amorphous In-Ga mixed oxide with a molar In-to-Ga ratio of 1:1, O atom (of a hydroxyl; neighbours Ga at 1.83 Å (which has 4 O), In at 2.16 Å (6 O), In at 2.26 Å (7 O); H at 1.110 Å; 1.11 Å from the defect) at interstitial H (charge +1; as a hydroxyl; nearest metals Ga at 2.4 Å, Ga at 2.5 Å, In at 2.6 Å, In at 2.6 Å and In at 2.7 Å); LAK with a full core hole on r2SCAN geometries (remark: such values missed their lab check; a learned potential made the glass); O K-edge NEXAFS onset shift referenced to the same atom without the defect 0.84 eV; centre-of-gravity shift of the O K-edge absorption spectrum with respect to the same atom in the defect-free cell 1.10 eV
a-In–Ga–Zn–O with cation ratio In:Ga:Zn = 10:1:1, O atom (of those within 4 Å) whose 1s level changes most at an O vacancy (charge 0); r2SCAN with a full core hole (remark: such values missed their lab check; a learned potential made the glass; some sites may ionize in a larger cell; some sites aren't minima in HSE06; some sites include a lasting rearrangement of the glass); O K-edge onset shift relative to the same atom without the defect, averaged over the 4 sites bonded to 2 In and 1 Ga -0.50 eV; O K-edge XAS onset shift versus the same atom in the defect-free cell, averaged over 6 sites with 3 In neighbours -0.42 eV; O K-edge XAS onset shift versus the same atom in the defect-free cell, averaged over 8 sites with 4 In neighbours -0.43 eV; defect-induced shift of the O K-edge XANES centroid for the same atom (mean of 26 sites) -0.11 eV; defect-induced shift of the O K-edge XAS centroid for the same atom (lowest of 26 sites) -0.60 eV; O K-edge XAS center-of-mass shift relative to the same atom with no defect (top of the range over 26 sites) 0.41 eV
a-In–Ga–Zn–O with cation ratio In:Ga:Zn = 1:1:2, O atom (of those within 4 Å) whose 1s level changes most at an O vacancy (charge +2); LAK with a full core hole on r2SCAN geometries (remark: such values missed their lab check; a learned potential made the glass; some sites aren't minima in HSE06; most sites include a lasting rearrangement of the glass); O K-edge onset shift relative to the same atom without the defect, averaged over the 3 sites bonded to 2 In and 2 Zn -0.01 eV; per-atom defect-induced shift of the O K-edge onset, averaged over the 3 O sites coordinated by 1 In, 1 Ga and 1 Zn -0.55 eV; per-atom defect-induced shift of the O K-edge onset, averaged over the 5 O sites coordinated by 1 In, 1 Ga and 2 Zn -0.27 eV; defect-induced shift of the O K-edge XANES centroid for the same atom (mean of 35 sites) -0.04 eV; defect-induced shift of the O K-edge XAS centroid for the same atom (lowest of 35 sites) -0.66 eV; O K-edge XAS center-of-mass shift relative to the same atom with no defect (top of the range over 35 sites) 0.60 eV
a-In–Ga–Zn–O with cation ratio In:Ga:Zn = 3:1:1, O atom (of a hydroxyl; neighbours In at 2.27 Å (which has 5 O), In at 2.28 Å (5 O), In at 2.29 Å (6 O); H at 0.967 Å; 0.97 Å from the defect) at interstitial H (charge +1; as a hydroxyl; nearest metals In at 2.5 Å, Ga at 2.6 Å, In at 2.7 Å, In at 2.7 Å and In at 2.7 Å); r2SCAN with a full core hole (remark: such values missed their lab check; a learned potential made the glass); O K-edge NEXAFS onset shift referenced to the same atom without the defect 2.22 eV; centre-of-gravity shift of the O K-edge absorption spectrum with respect to the same atom in the defect-free cell 0.92 eV
a-In–Ga–Zn–O with cation ratio In:Ga:Zn = 4:2:3, O atom (neighbours Ga at 1.87 Å (which has 5 O), Zn at 1.97 Å (4 O), In at 2.11 Å (6 O); 3.07 Å from the defect) at an O vacancy (charge 0; the missing O was bonded to 1 In, 1 Ga and 1 Zn; nearest metals In at 1.4 Å, Zn at 1.9 Å, Zn at 2.7 Å, Ga at 3.1 Å and In at 3.4 Å); r2SCAN with half a core hole (remark: such values missed their lab check; a learned potential made the glass); O K-edge NEXAFS onset shift referenced to the same atom without the defect -0.11 eV; centre-of-gravity shift of the O K-edge absorption spectrum with respect to the same atom in the defect-free cell 0.12 eV
a-In–Ga–Zn–O with cation ratio In:Ga:Zn = 3:2:1, O atom (neighbours Ga at 1.84 Å (which has 4 O), Zn at 2.14 Å (6 O), In at 2.27 Å (5 O), In at 2.31 Å (6 O); 3.29 Å from the defect) at an O vacancy (charge +2; the missing O was bonded to 2 In, 1 Ga and 1 Zn; nearest metals Zn at 2.5 Å, In at 2.8 Å, Ga at 2.8 Å, In at 3.3 Å and In at 3.5 Å); LAK with a full core hole on r2SCAN geometries (remark: such values missed their lab check; a learned potential made the glass; includes a lasting rearrangement of the glass); O K-edge NEXAFS onset shift referenced to the same atom without the defect -0.28 eV; centre-of-gravity shift of the O K-edge absorption spectrum with respect to the same atom in the defect-free cell 0.12 eV
a-In–Ga–Zn–O with cation ratio In:Ga:Zn = 1:4:1, O atom (neighbours Ga at 1.84 Å (which has 4 O), Zn at 1.99 Å (4 O), In at 2.11 Å (6 O); 2.58 Å from the defect) at an O vacancy (charge 0; the missing O was bonded to 2 Ga and 1 Zn; nearest metals Ga at 1.5 Å, Ga at 1.6 Å, Zn at 2.2 Å, Zn at 3.6 Å and Zn at 3.6 Å); LAK with a full core hole on r2SCAN geometries (remark: such values missed their lab check; a learned potential made the glass); O K-edge NEXAFS onset shift referenced to the same atom without the defect 0.10 eV; centre-of-gravity shift of the O K-edge absorption spectrum with respect to the same atom in the defect-free cell -0.14 eV
amorphous Ga-Zn mixed oxide with a molar Ga-to-Zn ratio of 1:2, O atom (neighbours Zn at 1.82 Å (which has 3 O), Zn at 1.93 Å (4 O), Zn at 1.95 Å (5 O); 3.61 Å from the defect) at an O vacancy (charge +2; the missing O was bonded to 2 Ga and 2 Zn; nearest metals Zn at 2.1 Å, Ga at 2.5 Å, Ga at 2.6 Å, Ga at 2.6 Å and Zn at 2.7 Å); LAK with a full core hole on r2SCAN geometries (remark: such values missed their lab check; a learned potential made the glass); O K-edge NEXAFS onset shift referenced to the same atom without the defect -0.31 eV; centre-of-gravity shift of the O K-edge absorption spectrum with respect to the same atom in the defect-free cell 0.50 eV